Calculated properties

With HSE06, we obtain for monoclinic Au2 In2 S3 Se1 (Cm) (remark: without LO-TO splitting) a highest phonon wavenumber at q = 0 (without LO–TO splitting) of 342 1/cm.

With N12, we obtain for tetragonal C1 Cu1 La2 Ru1 (P4/mmm) a calculated bandgap energy of 0.00 eV.

Calculations on tetragonal barium calcium tungstate (I4/m) with GGA-PBEsol yield a single-crystal elastic constant C33 of 241.3 GPa, a single-crystal elastic constant C44 of 30.02 GPa, a Poisson's ratio (Voigt–Reuss–Hill average) of 0.321, an isotropic aggregate V$_P$ of 5.304 km/s, a polycrystalline transverse sound velocity of 2.723 km/s and a θ$_D$ from elastic constants of 371.5 K.

Calculations on ZnSc2InN (P4/mmm) (on the lattice of MgSc2InN) with MACE-MPA-0 (machine-learned potential) (remark: without LO-TO splitting) yield a highest phonon wavenumber at q = 0 (without LO–TO splitting) of 277 1/cm.

Calculations on La2Ga2O2Se3S (Pmc21) with HSE06 yield a conduction-band effective mass of 0.53 m0.

With LDA, we obtain for tetragonal C1 Ca2 La4 N1 Sn2 (I4/mmm) a ΔE$_f$ of -0.82 eV atom⁻¹.

With r²SCAN, we obtain for TaVSn2 (I4mm) (at 2 GPa) a ΔV/V of -1.697 %.

Calculations on orthorhombic Cd3 S1 Te3 Zn1 (Pmm2) (-1% [001] uniaxial strain) with HSE06 yield an a-axis length of 4.426 Å, a cell parameter along the b axis of 9.030 Å, a c-axis length of 6.173 Å, a crystallographic density D$_x$ of 5.502 g/cm3, an average nearest-neighbor distance of 2.631 Å and a shortest S–X distance (X in the first shell) of 2.503 Å.

With GGA-PBEsol, we obtain for tetragonal Ag1 In1 Mn2 Te4 (I$\bar{4}$2m) a calculated bandgap energy of 0.84 eV.

With SOGGA11, we obtain for tetragonal Pt1 Rh2 Ti3 (P4/mmm) (with the lattice vectors of Sc$_3$Rh$_2$Pt) a N(E) within ~0.2 eV of E$_F$ of 1.687 states/eV per atom.

Calculations on trigonal Mg1 O3 Zn2 (P$\bar{3}$m1) with rigid-ion Morse (force field) yield a V/N of 9.2 Å3/atom.

Calculations on hexagonal Li3P (P63/mmc) with GGA-PBEsol yield a θ$_D$ from elastic constants of 659.7 K.

Calculations on monoclinic Al1 Ga3 N2 P1 Sb1 (Cm) with r²SCAN yield a ΔE$_f$ of -0.18 eV atom⁻¹.

With GGA-PBEsol, we obtain for NaSbSe2 (R-3m) (+1.5% biaxial strain in the (11-20) plane) (remark: without LO-TO splitting) a highest phonon wavenumber at q = 0 (without LO–TO splitting) of 187 1/cm.

With GGA-PBEsol, we obtain for Ta3Si2 (P4/mbm) a bulk modulus of 223 GPa.

With PET-OMAD-S (machine-learned potential), we obtain for rhombohedral Br2 Cs1 In1 (R$\bar{3}$m) a minimum optical phonon frequency ω$_{min}$ at the Γ point (imaginary modes negative) of 34.15 1/cm.